Simulation summary

[PET-OMAD-S (machine-learned potential)] Al3AsPSb in P3m1: formation energy from the elements = -0.3 eV atom⁻¹
[LDA] Ga2NbRh3 in P4/mmm (remark: doubtful: it includes the strain energy of another functional's geometry): formation energy from the elements = -0.6 eV atom⁻¹
[LDA] BiOTe in I4/mmm (remark: doubtful: it includes the strain energy of another functional's geometry): formation energy from the elements = -0.8 eV atom⁻¹
[LAK] ordered RbMgP0.5As0.5 in P4mm: formation energy from the elements = -0.8 eV atom⁻¹
[PBEsol] ordered CGe0.5Si0.5 in P3m1: formation energy from the elements = 0.6 eV atom⁻¹
[HSE06] ordered Cd0.5Zn0.5Te0.25S0.75 in Cm: formation energy from the elements = -0.8 eV atom⁻¹
[LDA] BaBi in C2/m (remark: doubtful: it includes the strain energy of another functional's geometry): formation energy from the elements = -0.9 eV atom⁻¹
[PET-OMat-S (machine-learned potential)] MgMn3STe3 in Amm2 (remark: not the ground state): formation energy from the elements = -0.4 eV atom⁻¹
[r2SCAN] CuRu in Pmma: formation energy from the elements = 0.3 eV atom⁻¹
[r²SCAN+SOC] MoSSe in Cm (remark: doubtful: it includes the strain energy of another functional's geometry): formation energy from the elements = -0.9 eV atom⁻¹
[PBEsol] ordered AgAlS0.5Te0.5Se in C2: formation energy from the elements = -0.5 eV atom⁻¹
[r2SCAN] ordered Sr0.5Ca0.5AgGa in P-3m1: formation energy from the elements = -0.4 eV atom⁻¹
[optB88-vdW] Ag2AsS3 in Imm2: formation energy from the elements = -0.2 eV atom⁻¹
[r2SCAN] Cs6OTe2 in P-3m1: formation energy from the elements = -1.2 eV atom⁻¹
[MS1] GeMgO4Zn in Cmc21: formation energy from the elements = -1.9 eV atom⁻¹
[r²SCAN+rVV10] MoPt3 in P63/mmc: formation energy from the elements = -0.3 eV atom⁻¹